Computed values

When an intermediate in the gas-phase oxidative addition of H₂ to Mo(CH₂CHCHCH₂)₂ to give MoH₂(CH₂CHCHCH₂)₂ (on the triplet surface, with both reactant-side and product-side bonds) is calculated with PBE0-D3(BJ)//ωB97X-D3(BJ) (remark: not checked against measurements), the relative enthalpy at 298 K (vs. separated reactants) is -8.3 kJ mol⁻¹.
When an ordered monolayer of the alcohol C4H10O (R-OH → RO* + H*, R = butyl, H* on a surface anion) on bare rutile TiO₂(110) (surface density 2.61 molecules per nm², 1 in each cell) is calculated with optB88-vdW on rev-vdW-DF2 geometries (remark: this kind of calculation missed its lab check; sensitive to the slab's thickness; such changes were mostly too negative), the ΔWF upon coating (vacuum-level offset, band bending not included) is -1.43 eV.
When C_O in monoclinic ZrO₂ (P2₁/c) (O site in a shell of 4 Zr, mean radius 2.21 Å, charge states -1 and -2 with net moments of 1 μB and 0 μB respectively) is calculated with DD-r²SCAN (remark: one charge is never the lowest (negative U)), the mass-weighted displacement ΔQ between charge states -1 and -2 is 1.91 amu^½ Å and the ΔR_max between charge states -1 and -2 is 0.11 Å.
We ran rev-vdW-DF2 on solid Sc(C5H4SiMe3)3 (C5H4SiMe3 has SMILES C[Si](C)(C)c1cc[cH-]c1) (molecular crystal, space group Pbca, 8 formula units per primitive cell, hypothetical packing copied from the Lu analogue) and found that its ρ_calc is 1.204 g/cm^3, its shortest lattice parameter is 8.029 Å, its lattice constant along the cell axis of intermediate length is 22.110 Å and its largest lattice constant is 28.401 Å.
When Pd_Si in zinc-blende Ge₀.₅Si₀.₅ is calculated with DD-RSH-CAM, the q_max (stable charge states) is 1 e.
When the band of the antisymmetric Ga-N stretch of N bonded to three Ga and Hf (the 3rd highest in wavenumber of 3 such; one mode per cell) at the reacting site after the step HfCl4 → HfCl3* + Cl* on bare GaN(101̄0) (cell area 1.0 nm²) is calculated with PBEsol (remark: not checked against measurements; the product may have lower forms; less sure, as it couples to atoms that were held; rough, from few k-points), the absolute IR intensity A per cell (E ∥ surface, both directions summed) is 1000 km/mol.
When a short-circuited HfN(111)/ZnO(0001)/HfN(111) capacitor with a wurtzite film and Hf-terminated electrodes (thickness 8 cation planes, NaCl-type HfN strained to the film, monodomain) is calculated with r²SCAN+rVV10 (remark: not checked against measurements; an interface reacted; sensitive to the k-mesh; a band edge is near the Fermi level in r2SCAN+rVV10, so carriers may spill into the film), the displacement field D in the middle of the film is 84.4 μC/cm².
When B1-phase AlN with Li occupying 12.5% and P occupying 12.5% of cation sites (zero pressure, one Al₃₆Li₆P₆N₄₈ SQS) is calculated with r²SCAN+rVV10, the effective coordination number of aluminum is 5.7, the mean interatomic distance from Al to its bonded neighbors is 2.005 Å, the effective coordination number of phosphorus is 4.7, the mean interatomic distance from P to its bonded neighbors is 1.779 Å, the effective coordination number of lithium is 5.6 and the mean interatomic distance from Li to its bonded neighbors is 2.092 Å.
When an O atom (neighbours Ga at 2.08 Å (which has 5 O), In at 2.17 Å (4 O), In at 2.25 Å (5 O), In at 2.32 Å (6 O); 3.05 Å from the defect) at an O vacancy (charge +2; the missing O was bonded to 3 In; nearest metals In at 2.3 Å, In at 2.6 Å, Ga at 2.9 Å, In at 3.3 Å and Ga at 3.4 Å) in amorphous In-Ga oxide (In:Ga = 2:1) is calculated with r²SCAN with a full core hole (remark: such values missed their lab check; a learned potential made the glass), the O K-edge onset energy relative to that of the same atom in the defect-free cell is -0.06 eV and the O K-edge XANES centroid shift (same atom, with defect minus without) is -0.27 eV.
When the Al_Ge-N_Ge complex in diamond-cubic Ge (at the measured lattice, charge -1, spin 1/2, about Cs symmetry, nucleus: Ge with 4 Ge at 2.44 to 2.45 Å, 2.45 Å from the atom with the most spin, mean of 2 alike) is calculated with PBEsol on HSE06 geometries (remark: this charge is never the stable one; the isotropic part lacks core polarization), the a_iso(⁷³Ge) is -4.54 MHz and the ⁷³Ge axial hyperfine parameter b (defined by A∥ = a + 2b) is -1.56 MHz.
When the etch reaction Ni(s) + 2 HCl(g) + CO(g) → NiCl2(CO)(g) + H2(g) of Ni(s) (Fm-3m) is calculated with r²SCAN+rVV10 (remark: not checked against measurements; another spin state is close in energy), the total reaction energy per atom removed is 0.21 eV.
We ran PBEsol on r²SCAN geometries on Ge diffusion via vacancies in ZrC (Fm3̄m) (on the C sublattice, in a pair with one C vacancy) (remark: the same calculation in r2SCAN missed its lab check) and found that its diffusion activation energy at constant vacancy concentration is 2.85 eV.
When the reaction Cu(acac)2* → Cu(CH3C(O)CHC(CH2)O)(acac)* + H* on Al/Cu-terminated θ-CuAl2(101) (acac: acetylacetonate) is calculated with rev-vdW-DF2 (remark: this method puts whole depositions too far uphill), the surface reaction energy ΔE, each adsorbate in its own cell is 0.23 eV.
We ran HSE06 ΔSCF on r²SCAN geometries on the Al_Hf-Nb_Hf complex in monoclinic HfO₂ (P2₁/c) (charge 0, atom: O with 1 Al at 2.02 Å, 1 Nb at 2.05 Å and 1 Hf at 2.13 Å, 2.0 Å from the defect) (remark: such values missed their lab check) and found that its O 1s core-level shift relative to the same site in the perfect crystal is -0.02 eV and its O 1s XPS chemical shift vs. the mean of all oxygen sites in the defect-free crystal is -0.28 eV.
We ran r²SCAN on HSE06 geometries on Re_Zn in wurtzite ZnO (P6₃mc) (charge state +3, S = 1, approximately C_3v symmetry) and found that its total net spin on oxygen atoms is 0.49 electrons, its total net spin on rhenium atoms is 1.43 electrons and its total net spin on zinc atoms is 0.08 electrons.
When ZnInGaO₄ (R3m) (ordered model, O site coordinated by 1 Ga and 3 Zn) is calculated with r2SCAN, the on-site IFC of O (softest axis) is 13.2 eV/Å² and the on-site force constant of O along the intermediate principal axis is 13.2 eV/Å².
We ran HSE06-D3(BJ)//r²SCAN+rVV10 on the reaction N-H* + N-Si(NH2)3* → (N)2Si(NH2)2* + NH3 (condensation; following N-H* + SiCl4 → N-SiCl3* + HCl and then N-SiCl3* + NH3 → N-SiCl2(NH2)* + HCl and then N-SiCl2(NH2)* + NH3 → N-SiCl(NH2)2* + HCl and then N-SiCl(NH2)2* + NH3 → N-Si(NH2)3* + HCl; the grafted Si is bonded to one NH of the surface) on β-Si3N4(0001) with 6.0 NH2 and 6.0 NH per nm² (1.50 nm² cell) and found that its energy of the slab's lowest unoccupied state relative to the vacuum level after reaction and removal of any gas-phase product is -0.82 eV.
When the protolytic cleavage of a ligand from AlH(CH₃)₂ by CH₃CH(CH₃)OH yielding Al(CH₃CH(CH₃)O)(CH₃)₂ and H₂ in the gas phase is calculated with PBE0-D3(BJ)//ωB97X-D3(BJ) (remark: the same calculation in ωB97M-V missed its lab check on activation energies), the Δ‡H at 298 K (singlet PES, referenced to separated reactants) is -45.2 kJ mol⁻¹.
When solid Pb(C9H10NS2)2 (C9H10NS2 has SMILES CN(Cc1ccccc1)C(=S)[S-]) (molecular crystal, space group P2/c, Z = 2 in the primitive cell) is calculated with PBE0-D4//rev-vdW-DF2 (remark: the same calculation in rev-vdW-DF2 missed its lab check on differences between like compounds), the molar sublimation enthalpy Δ_subH_m(298 K) is 202.1 kJ mol⁻¹.
We ran r2SCAN on the C_S-Re_Mo complex in 2H-MoS₂ (P6₃/mmc) (2H structure with measured lattice constants, Cs-symmetric defect in charge state -1) and found that its C-Re bond distance at the defect site is 1.975 Å and its total spin moment m_spin is 0 μB.
We ran RPBE//r²SCAN+rVV10 on the reaction ZrCp(NMe2)3 → Zr(C5H5)(NMe2)2* + NMe2* (dissociative adsorption) on clean α-quartz SiO₂(0001) with its dangling bonds closed by Si-O-Si linkages (1.44 nm² supercell) (remark: r2SCAN+rVV10 missed its lab check on barriers; may be largely strain; the saddle may be that of another motion) and found that its E_a (from the adsorbed state) is 3.92 eV, its barrier height measured from the separated reactants is 4.36 eV and its largest energy rise from any state to any later state along the reaction coordinate is 4.36 eV.
We ran rev-vdW-DF2 on r²SCAN+rVV10 geometries on the reaction W-O + H2O → W-OH + H-O of one molecule with one W-O bond in WO₃ (amorphous) (representative 1.69 Å W–O bond, attacked W with 5 O neighbours, leaving O with 1 W neighbours) (remark: not checked against measurements; a learned potential made the glass; its cells are open ones, with large voids; the search is unsure in glasses with a metal) and found that its pre-reaction complex (PRC) formation energy from the free gas molecule and the empty glass host is -0.55 eV.
When an ordered monolayer of the silanetriol C8H20O3Si (O-H* + R-Si(OH)3 → O-Si(OH)2R* + H2O, R = octyl) on hydroxylated alpha-Al₂O₃(11̄02), 4.1 terminal OH nm⁻² and 4.1 bridging OH nm⁻² (surface density 4.11 molecules per nm², 1 in each cell) is calculated with BEEF-vdW on rev-vdW-DF2 geometries (remark: this kind of calculation missed its lab check; such changes were mostly too negative; the silanes aren't cross-linked; protons moved, so the layer isn't quite the equation's product), the ΔWF upon coating (vacuum-level offset, band bending not included) is 0.96 eV.
We ran r²SCAN+rVV10 on wz-GaN:Sr,Si with 25% Sr and 25% Si as percentages of all cation sites (no applied stress, one quasirandom Ga₂₄Sr₁₂Si₁₂N₄₈ supercell, single-domain homogeneous reversal by way of the h-BN-type structure) and found that its mean anion–cation relative displacement is 1.251 Å and its effective charge of an anion over its travel is -3.05 e.
When the reaction (Cp)* → CHCHCHCHCH* on Al-terminated NiAl(100) is calculated with harmonic transition-state theory on rev-vdW-DF2 (remark: this method missed its lab check on barriers), the log₁₀ of the forward rate constant k_f (s⁻¹) at 200 °C is -3.2, the log₁₀ of the forward rate constant k_f (s⁻¹) at 300 °C is -0.3, the log₁₀ of the forward rate constant k_f (s⁻¹) at 400 °C is 1.8 and the log10(k_−1/s⁻¹), reverse step, T = 300 °C is 0.6.
We ran r2SCAN on an O atom (bonded to 3 Ga; 3.39 Å from the defect) at an O vacancy (charge 0; the missing O was bonded to 1 In, 1 Ga and 1 Zn; nearest metals In at 1.8 Å, Ga at 2.0 Å, Zn at 2.2 Å, In at 3.3 Å and In at 3.5 Å) in amorphous In-Ga-Zn-O (In:Ga:Zn = 2:3:1) (remark: such values missed their lab check; a learned potential made the glass; includes a lasting rearrangement of the glass) and found that its ¹⁷O C_Q is 6.12 MHz and its EFG tensor asymmetry is 0.21.
When the reaction Zn(C2H5)2* → Zn(C2H5)* + C2H5* on Ru(0001) precovered with 9.8 O per nm² (1.02 nm² cell) is calculated with harmonic transition-state theory on optB88-vdW//rev-vdW-DF2 (remark: the same calculation in rev-vdW-DF2 missed its lab check on clean surfaces' barriers; it may split as it lands; may be too fast, as any rise to the separated fragments isn't counted), the log₁₀ of the forward rate constant k_f (s⁻¹) at 200 °C is 12.4, the log₁₀ of the forward rate constant k_f (s⁻¹) at 300 °C is 12.5 and the log₁₀ of the forward rate constant k_f (s⁻¹) at 400 °C is 12.5.
When the Zr_Al-V_N complex in 2H-AlN (charge -1, spin 1/2, about Cs symmetry, nucleus: Al with 3 N at 1.92 to 1.95 Å, 2.85 Å from the atom with the most spin, mean of 2 alike) is calculated with PBEsol on HSE06 geometries (remark: the isotropic part lacks core polarization), the isotropic hyperfine parameter a for ²⁷Al is 187 MHz and the axial part b of the aluminum-27 hyperfine interaction (A∥ = A_iso + 2b) is 12.5 MHz.
When Pd at the Σ7 (321)[-111] symmetric tilt grain boundary in bcc Mo (most stable site, one solute atom per 0.93 nm²) is calculated with r2SCAN, the r_min(Pd–Mo) measured from the solute is 2.54 Å, the Bader charge of solute Pd is -1.00 e and the volume of the Voronoi polyhedron around the Pd solute is 15.6 Å³.
We ran r2SCAN on C substituting for Si near the interface between Si₄O₅N₂ and Si(001) (d_int = 3.5 Å (in Si, from interface #1)) (remark: one site in one model; shallow levels aren't counted) and found that its stable charge state throughout the Si band gap is 0.00 e.
We ran r2SCAN on Ti at the coincidence interface of Ir(111) with Ta-terminated WC-type TaN(0001) (one solute atom per 1.02 nm², matched at 16:13 surface cells, rotated by 13.9°, TaN strained by 2.7% and 2.7%) (remark: not checked against measurements; an idealized interface, with no sites tried inside the TaN) and found that its E_seg,min (from a bulk Ir substitutional site, negative if bound) is 0.13 eV.
When Si lattice sites left vacant at random in Ti₅Si₃ (P6₃/mcm) (starting from ferromagnetic order, with defects on 17% of silicon positions, or 6.2 out of 100 sites in the crystal) is calculated with LDA on PBEsol geometries (remark: relaxed without spin), the mean absolute local magnetic moment is 0.00 μB and the maximum absolute atomic magnetic moment is 0.00 μB.